First-principles data

## a single W adatom at a close-packed step of V(110)
transition-state theory on RPBE with PBEsol's prefactor results
remark: the same calculation in r2SCAN+rVV10 missed its lab check on barriers; the adatom is metastable, as it's lower once it enters or rearranges the surface
adatom jump rate per path on the terrace at 25 °C: 6.6e+06 s⁻¹
adatom jump rate per path on the terrace at 100 °C: 8e+07 s⁻¹
adatom jump rate per path on the terrace at 250 °C: 1.4e+09 s⁻¹
adatom jump rate per path on the terrace at 400 °C: 6.7e+09 s⁻¹

## a single Ti adatom at a B step (with a triangular microfacet) of Pt(111)
transition-state theory on RPBE with PBEsol's prefactor results
remark: the same calculation in r2SCAN+rVV10 missed its lab check on barriers; the adatom is metastable, as it's lower once it enters or rearranges the surface
adatom jump rate per path on the terrace at 25 °C: 1.1e+09 s⁻¹
adatom jump rate per path on the terrace at 100 °C: 5.6e+09 s⁻¹
adatom jump rate per path on the terrace at 250 °C: 3.7e+10 s⁻¹
adatom jump rate per path on the terrace at 400 °C: 1e+11 s⁻¹